{"compound": "La3Te2S", "space_group": "I4/mmm, no. 139", "method": "r2SCAN meta-GGA", "remark": "doubtful: the cell and its end members may not have kept one structure", "formation energy referenced to the Fm-3m phases of LaTe and LaS [meV per atom]": 61.45}